First-principles data

orthorhombic SrCu2O3 in #65; HISS; electronic density of states near the Fermi level (within about 0.4 eV) 0.228 states/eV per atom